Calculated properties

* Al₅P₂AsBi₂ [C2]: DFT (r2SCAN) min. optical phonon freq. at Γ (imag. as negative) 74.27 cm^-1, one-third of the trace of the high-frequency dielectric tensor 10.20, orientationally averaged refractive index in the long-wavelength limit 3.194
* BaSrPtGe [R3m]: WC electronic density of states near the Fermi level (within about 0.2 eV) 0.660 states/eV per atom, Fermi velocity averaged over the Fermi surface 2.779 10⁵ m/s
* strontium aluminum niobium oxide (Sr₂AlNbO₆) [Fm3̄m]: DFT (r2SCAN) (remark: doubtful: two programs disagree under PBEsol) min. optical phonon freq. at Γ (imag. as negative) 43.99 cm^-1
* WNbSSe₃ [P3m1]: BEEF-vdW electronic density of states near the Fermi level (within about 0.2 eV) 0.567 states/eV per atom
* LiYSTe [R3̄m]: DFT (PBEsol) theoretical electronic band gap 1.92 eV
* intermetallic Ti₃NbAl₄ [C2/m]: r2SCAN+SOC electronic density of states near the Fermi level (within about 0.2 eV) 0.655 states/eV per atom
* LuO2 [P-1], on the lattice of YO2: DFT (PBEsol) electronic density of states near the Fermi level (within about 0.2 eV) 0.431 states/eV per atom
* intermetallic HfRuIrAl [F4̄3m]: DFT (LDA) G_Hill 124.9 GPa, modulus of elasticity (Hill average) 320.1 GPa, single-crystal elastic constant C11 415.7 GPa, single-crystal elastic constant C12 158.6 GPa, single-crystal elastic constant C44 122.5 GPa, VRH Poisson's ratio 0.282